Calculations on LaRhCoAs2 [P4/nmm, no. 129] with PBEsol+DMFT yield a long-time d-shell moment in the paramagnet (maximum over sites) of 0.139 μB and an instantaneous d-shell moment (maximum over sites) of 1.377 μB.

Calculations on the (110) surface of VWSn [I4/mmm] (6.7 Å film) with PBEsol+DMFT yield a long-time d-shell moment in the paramagnet (maximum over sites) of 0.975 μB, an instantaneous d-shell moment (maximum over sites) of 2.119 μB and a quasi-particle mass in units of the bare band mass of 1.688.

Calculations on Ta2Mo2S5Se3 [P3m1, no. 156] with PBEsol+DMFT yield a long-time d-shell moment in the paramagnet (maximum over sites) of 0.000 μB and an instantaneous d-shell moment (maximum over sites) of 1.750 μB.

With PBEsol+DMFT, we obtain for Mg2VIn3S8 [R-3m] a long-time d-shell moment in the paramagnet (maximum over sites) of 2.094 μB and an instantaneous d-shell moment (maximum over sites) of 2.397 μB.